First-principles data

r²SCAN run on tetragonal intermetallic TaMoCo5Rh [P4/mmm, no. 123] (remark: doubtful: a missing or small moment may come from starting with too little spin, or none) finished: average DOS within approximately ±0.2 eV of the Fermi level = 0.810 states/eV per atom
SevenNet-0 (machine-learned potential) run on tetragonal intermetallic MoIrCo6 [P4/mmm, no. 123] finished: bulk modulus = 283 GPa